According to RPBE, a S substitutional in alpha-elemental tantalum (remark: the same calculation in PBEsol missed its lab check) has a defect relaxation volume of -0.5 Å3, a (dE_f/dε_∥)_min over orientations, (110) biaxial strain, tension positive of -6 meV/%, a maximum dE_f/dε over defect orientations for biaxial tensile strain in the (110) plane of 11 meV/%, a strain sensitivity of the defect formation energy under [100] uniaxial tensile stress, signed minimum over orientations of -15 meV/% and a highest slope of formation energy vs. tensile strain among defect orientations, uniaxial stress along [100] of 9 meV/%.
According to DD-r2SCAN, a Sn substitutional on Si next to Na at an interstitial site in α-quartz silicon(IV) oxide (most stable geometry for each charge state) (remark: not checked against measurements) has a defect relaxation volume in charge state +1 at EF = E_VBM of 25.9 Å3, a relaxation volume for q = +1, EF at the CBM of 46.5 Å3, a formation energy shift per percent of tensile biaxial (001) strain, q = +1, at EF = EV of -110 meV/%, a dE_f/dε for uniaxial stress ∥ [100] (ε > 0 in tension, q = +1, EF = E_VBM, min. over orientations) of -81 meV/% and a max. dE_f/dε over orientations (uniaxial stress ∥ [100], tensile ε > 0, q = +1, EF = E_VBM) of 21 meV/%.